DFT results

With LDA, we obtain for P in the Si(001) surface at a strain of −2% and Te chemical potential Δμ = −0.35 eV a γ of 0.685 J/m², an average of the surface stress of -1.17 N/m, a margin to a phase boundary of 0.65 eV and an E_seg of -0.144 eV.